Computed values

zinc-blende BN(110)/InSbS3(001) stack | r2SCAN+rVV10 with HSE06 band edges | VBO (BN relative to InSbS3): -0.664 eV | CBO (BN relative to InSbS3): 2.98 eV
Fd-3m Bi2Sn2O7(110) on Pm-3m LaAlO3(110) | r2SCAN+rVV10 with HSE06 band edges | VBO (Bi2Sn2O7 relative to LaAlO3): -0.674 eV | CBO (Bi2Sn2O7 relative to LaAlO3): -2.03 eV